At the MACE-MPA-0 (machine-learned potential) level, epsilon-Cu₃Sb shows a formation energy of 0.07 eV/atom. Experiment gives Cu3Sb (phase not stated) a formation enthalpy of -2.5 kcal/mol, or -0.0271 eV/atom (298 K).
According to DFT (LDA), WVO₄ (Pnc2) (remark: doubtful: it includes the strain energy of another functional's geometry) has a formation energy of -2.47 eV/atom.
At the DFT-PBE level, V₂O₅ (I4/mmm) shows a formation energy of -2.12 eV/atom. Measurements on V2O5 (Pmmn) find a formation enthalpy of -373 kcal/mol (298 K).
At the DFT-PBE level, ScCdInO₄ (R3m) shows a formation energy of -2.05 eV/atom.
According to DFT (LDA), Ni3Sb2PBr (C2) (remark: doubtful: it includes the strain energy of another functional's geometry) has a formation energy of -0.14 eV/atom.
According to DFT-PBE, BaH₂ (Fm3̄m) has a formation energy of -0.48 eV/atom. As measured, BaH2 (Pnma) has a formation enthalpy of -40.9 kcal/mol (298 K).
According to DFT-PBEsol, Ta3SbS10 (Pmm2) has a formation energy of -0.44 eV/atom.
According to DFT-PBEsol, TaNb₂P₃ (P6̄m2) (remark: doubtful: it includes the strain energy of another functional's geometry) has a formation energy of -1.07 eV/atom.
According to LAK, Sn₂SiGeO₈ (Pmmm) (remark: doubtful: it includes the strain energy of another functional's geometry) has a formation energy of -2.08 eV/atom.
At the DFT-PBE level, In₃Ga₄AlAs₈ (Pm) shows a formation energy of -0.31 eV/atom.
At the WC level, InTe (Pnnm) (remark: doubtful: it includes the strain energy of another functional's geometry) shows a formation energy of -0.23 eV/atom. In the lab, InTe (I4/mcm) shows a formation enthalpy of -17.2 kcal/mol (298 K).
At the DFT-PBE level, PtPd₂NiGe₄ (Pm) shows a formation energy of -0.41 eV/atom.
According to DFT (r2SCAN), TiMoSi2 (Pmm2) has a formation energy of -0.36 eV/atom.
According to PET-OMAD-S (machine-learned potential), AgHgS (Cmcm) (remark: doubtful: it relaxed to a cell whose proportions differ from the given one's by over 8%) has a formation energy of 0.04 eV/atom.
According to PBE+U, CdMn₃V₄O₁₂ (C2/m) has a formation energy of -2.21 eV/atom.
According to DFT-PBE, zeta-Nb₂O₅ (remark: doubtful: it includes the strain energy of another functional's geometry) has a formation energy of -2.63 eV/atom. Experimentally, Nb2O5 (high-temperature form, P2/m) has a formation enthalpy of -454 kcal/mol (298 K).